DFT results

Crystal	Case	Theory	Remark	Rh-O distance in the transition state (breaking bond) [Å]	Net Bader charge on the adsorbate in the transition state [e]	Zero-point correction to the forward barrier [eV]
the reaction RhH(CO)4* → RhH(CO)3* + CO* on Rh(111) precovered with 7.9 CO per nm²	1.01 nm² cell	rev-vdW-DF2	the saddle has no imaginary mode on a rigid slab	3.09	-0.06	-0.04